First-principles data

When BaSrAl4O8 in P1 is calculated with rigid-ion Morse (force field), the bulk modulus is 66 GPa.
We ran WC on Be2Ge2P3As in C2 and found that its hole mass (harmonic mean over directions) is 0.241 m_e.
When CuScSe2 in I-42d is calculated with DFT (PBEsol), the mean electron mass is 1.07 electron masses.
When AlNi4Sb in F-43m is calculated with DFT (r2SCAN), the volume is 12.7 Å³ per atom.
We ran DFT-LDA on In2Al2SbAs3 in Cm (remark: without LO-TO splitting) and found that its top optical phonon is 352 cm⁻¹.
We ran DFT (PBEsol) on MgAl2GeN4 in I-42m and found that its energy of formation is -1.07 eV per atom.
When Rb2Zn2OSe2 in C2/m (+2% uniaxial strain along [100], other dimensions held) is calculated with DFT (r2SCAN), the energy relative to the unstrained cell is 2.811 meV/atom and the uniaxial stress, positive in tension is 1.840 GPa.
We ran PET-OMat-S (machine-learned potential) on CsNaMg2Bi2 in P4mm and found that its volume is 37.6 Å³ per atom.
We ran DFT-LDA on HfWN2 in P-6m2 and found that its density of states within about 0.2 eV of the Fermi level is 0.395 states/eV per atom and its mean Fermi velocity is 6.064 10⁵ m/s.
We ran HSE06+BSE on Ba2Ta2O7 in C2/m and found that its binding energy of the lowest direct exciton is 1.453 eV, its energy of the lowest bright exciton is 4.539 eV and its refractive index at 589 nm with excitons is 1.915.
When PtInSi in F-43m is calculated with DFT (r2SCAN), the volume is 19.2 Å³ per atom.
When Nb3AsP2 in P-6m2 is calculated with DFT (PBEsol) (remark: doubtful), the resistivity at 300 K is 22.7 μΩ cm.